Task: estimate the r2SCAN+rVV10 result for an isolated Pd adatom on single-layer MoS2.
Answer: nearest S neighbor distance at the minimum-energy binding site 2.32 Å, z_ad − z_top(clean) at the lowest-energy site 1.31 Å, Bader charge in the ground-state adsorption site 0.22 e and magnitude of the adatom's Hirshfeld magnetic moment (spin only) at the lowest-energy site 0.00 μB